Task: estimate the r2SCAN result for a neutral Se vacancy in Rb2SeF4Br2 (space group I4/mmm) (36-atom cell, from the pure elements).
Answer: E_f 3.7 eV

Q: What does PBEsol give for a neutral vacant platinum site (Va_Pt) (site 1 of 5) in Fe1 In3 Pt12 (space group #123) (32-atom simulation cell, with respect to the elemental phases)?
A: The E_f is 1.8 eV.

Q: What does r2SCAN+D3(BJ) give for neutral interstitial oxygen (O_i) in Ac3 I1 O4 (space group #123) (32-atom simulation cell, with respect to the elemental phases)?
A: The E_f is 0.4 eV.

Q: What does rMS-RPBEl give for a neutral H interstitial in TaWMo2N4 (space group P-3m1) (32-atom cell, from the pure elements) (remark: doubtful: it includes the strain energy of another functional's geometry)?
A: The E_f is 1.7 eV.

Task: estimate the r2SCAN+rVV10 result for a neutral Pt-on-Co antisite (next to 2 Co, 6 Ni and 4 Pt) in Co3Pt2Ni3 (space group P-4m2) (32-atom cell, from the pure elements) (remark: doubtful: it includes the strain energy of another functional's geometry).
Answer: E_f 0.1 eV

Q: What does PET-OMat-S (machine-learned potential) give for a neutral vacant indium site (Va_In) (site 2 of 4) in Al1 In2 P1 Sb2 (space group #156) (48-atom simulation cell, with respect to the elemental phases)?
A: The E_f is 2.0 eV.

Q: What does HSE06 give for neutral antisite calcium on the barium sublattice (Ca_Ba) in ordered Ba0.8Ca0.2F2 (space group #87) (30-atom simulation cell, with respect to the elemental phases)?
A: The E_f is 0.3 eV.

Task: estimate the rev-vdW-DF2 result for a neutral S vacancy (next to 1 Au and 2 Sc) in BaScAuS3 (space group P21/m) (48-atom cell, from the pure elements) (remark: doubtful: it includes the strain energy of another functional's geometry).
Answer: E_f 1.9 eV

Q: What does r2SCAN give for the neutral hydrogen interstitial (H_i) in Be1 Cd1 Hg1 Te3 (space group #8) (36-atom simulation cell, with respect to the elemental phases) (remark: doubtful)?
A: The E_f is 1.8 eV.

Q: What does PET-OMAD-S (machine-learned potential) give for a neutral vacant titanium site (Va_Ti) in Au1 C1 Ti3 (space group #221) (40-atom simulation cell, with respect to the elemental phases)?
A: The E_f is 3.9 eV.

Task: estimate the HSE06+D3(BJ) result for a neutral vacant hydrogen site (Va_H) (site 1 of 3) in H3 I1 Li1 N1 (space group #4) (24-atom simulation cell, with respect to the elemental phases) (remark: doubtful: it includes the strain energy of another functional's geometry).
Answer: E_f 2.7 eV

Q: What does r2SCAN+rVV10 give for neutral antisite palladium on the bismuth sublattice (Pd_Bi) in Bi1 Ca2 Pd3 (space group #166) (24-atom simulation cell, with respect to the elemental phases) (remark: doubtful)?
A: The E_f is -0.3 eV.

Task: estimate the PBEsol result for a neutral vacant zirconium site (Va_Zr) (6-fold site) in N2 O1 Zr2 (space group #12) (30-atom simulation cell, with respect to the elemental phases) (remark: doubtful).
Answer: E_f 12.0 eV

Q: What does SevenNet-0 (machine-learned potential) give for a neutral vacant iridium site (Va_Ir) (next to 11 Ir and 1 Mn) in Ir8 Mn1 (space group #139) (27-site supercell, μ_Mn at the Mn-rich limit)?
A: The E_f is 1.4 eV.

Q: What does r2SCAN-L give for a neutral vacant silver site (Va_Ag) (next to 6 Ag and 6 Al) in Ag5 Al7 (space group #10) (24-site supercell, μ_Al at the Al-rich limit) (remark: doubtful: it includes the strain energy of another functional's geometry)?
A: The E_f is 0.6 eV.

Task: estimate the r2SCAN result for neutral antisite rhodium on the manganese sublattice (Rh_Mn) in Cu2 Mn1 Rh5 (space group #139) (32-atom simulation cell, with respect to the elemental phases).
Answer: E_f 0.8 eV

Q: What does PBEsol give for a neutral B interstitial in YPd2Sb (space group P63/mmc) (32-atom cell, from the pure elements) (remark: doubtful)?
A: The E_f is 1.5 eV.

Q: What does r2SCAN give for neutral interstitial copper (Cu_i) in Cu4 S3 Tl1 (space group #123) (32-atom simulation cell, with respect to the elemental phases)?
A: The E_f is 0.6 eV.

Q: What does r2SCAN give for a neutral Te interstitial in Pd2SbTe3 (space group P-3) (36-atom cell, from the pure elements) (remark: doubtful)?
A: The E_f is 1.8 eV.

Task: estimate the r2SCAN result for neutral antisite molybdenum on the titanium sublattice (Mo_Ti) (site 3 of 4) in C2 Mo1 Si1 Ti2 (space group #156) (48-atom simulation cell, with respect to the elemental phases).
Answer: E_f 1.7 eV

Q: What does MS1 give for neutral antisite gallium on the aluminum sublattice (Ga_Al) (site 2 of 6) in ordered Sc0.125Ga0.125Al0.75N (space group #6) (32-atom simulation cell, with respect to the elemental phases) (remark: doubtful: it includes the strain energy of another functional's geometry)?
A: The E_f is 2.0 eV.

Q: What does HSE06 give for neutral interstitial beryllium (Be_i) in Be1 Se2 Zn1 (space group #115) (32-atom simulation cell, with respect to the elemental phases) (remark: doubtful: it includes the strain energy of another functional's geometry)?
A: The E_f is 3.9 eV.

Q: What does r2SCAN give for neutral interstitial oxygen (O_i) in cubic KTaO3 (40-atom simulation cell, with respect to the elemental phases) (remark: doubtful: it includes the strain energy of another functional's geometry)?
A: The E_f is 2.1 eV.

Q: What does HSE06 give for a neutral vacant indium site (Va_In) in In2 O1 Y6 (space group #225) (36-atom simulation cell, with respect to the elemental phases) (remark: doubtful: it includes the strain energy of another functional's geometry)?
A: The E_f is 3.9 eV.

Task: estimate the rev-vdW-DF2 result for a neutral Te vacancy (site 7 of 7) in Pb2Cd5Te7 (space group P1) (28-atom cell, from the pure elements) (remark: doubtful: it includes the strain energy of another functional's geometry).
Answer: E_f 1.9 eV

Q: What does PET-MAD-S 1.6 (machine-learned potential) give for a neutral vacant fluorine site (Va_F) in F6 Ge1 Hg1 (space group #148) (32-atom simulation cell, with respect to the elemental phases)?
A: The E_f is 3.4 eV.

Q: What does OFR2 give for a neutral vacant cadmium site (Va_Cd) (site 2 of 4) in Cd4 S3 Sn1 Te2 (space group #8) (30-atom simulation cell, with respect to the elemental phases) (remark: doubtful: it includes the strain energy of another functional's geometry)?
A: The E_f is 1.0 eV.

Task: estimate the AM05 result for neutral interstitial oxygen (O_i) in monoclinic La2MnNiO6 (40-atom simulation cell, with respect to the elemental phases) (remark: doubtful: it includes the strain energy of another functional's geometry).
Answer: E_f 1.6 eV

Q: What does r2SCAN give for a neutral vacant lead site (Va_Pb) (site 1 of 3) in Cd3 Pb3 S4 Se2 (space group #8) (36-atom simulation cell, with respect to the elemental phases)?
A: The E_f is 2.5 eV.

Task: estimate the r2SCAN result for neutral antisite gallium on the indium sublattice (Ga_In) (site 3 of 3) in ordered Sc0.375In0.375Ga0.25N (space group #8) (48-atom simulation cell, with respect to the elemental phases).
Answer: E_f -0.5 eV

Task: estimate the r2SCAN+D3(BJ)+SOC result for a neutral vacant hafnium site (Va_Hf) (site 2 of 2) in C4 Hf2 Si1 Zr1 (space group #156) (32-atom simulation cell, with respect to the elemental phases).
Answer: E_f 9.1 eV

Task: estimate the PBEsol result for a neutral vacant sulfur site (Va_S) (site 1 of 2) in S3 Sc4 (space group #65) (28-site supercell, μ_Sc at the Sc-rich limit).
Answer: E_f 0.8 eV